First-principles data

Formula & System & Theory & Remark & Quadrupole coupling C_Q of ¹⁷O [MHz] \\
\hline
non-crystalline In–Ga–Zn oxide with [In]:[Ga]:[Zn] = 1:3:2 & O atom (bonded to 2 Ga and 1 Zn; 2.52 Å from the defect) at an O vacancy holding one H (charge -1; as H on metal; the missing O was bonded to 1 In and 2 Ga; nearest metals Ga at 1.5 Å, Ga at 1.7 Å, In at 2.7 Å, Zn at 3.1 Å and In at 3.5 Å) & LAK on r2SCAN geometries & such values missed their lab check; a learned potential made the glass; metals trap two of the electrons, and in HSE06 such forms are almost never as stable as charge +1 & 4.99 \\